Formula & Case & Method & Result \\
\hline
intermediate formed during Mo–O scission of MoO$_2$(OH)-OMoO$_2$OH (MoO$_3$ model cluster) by HF$_2$⁻ in water & no further explicit waters, etchant at 1 mol/L, a path on which the metal first binds the new group; at this point: with the bond whole and a new group other than water on the metal & B3LYP-D4/C-PCM & Mo-O bond distance (bond to the leaving group) 1.866 Å; Mo–F bond distance (new bond) 1.899 Å; ∠(new ligand–central atom–leaving group) 129 degrees \\
gaseous MoO2(NH2)(iPr-amd)⁺ & doublet, cation of: amido(N,N'-diisopropylacetamidinato)dioxomolybdenum & ωB97X-D3(BJ) & Mo–O interatomic distance (central atom to ligand) 1.665 Å; minimum Mo–N distance between central atom and ligand 1.916 Å; longest center-to-ligand Mo–N distance 2.273 Å; min ∠N-Mo-N 56 degrees; θ$_{max}$(N–Mo–N) 150 degrees; θ$_{min}$(N–Mo–O) 89 degrees \\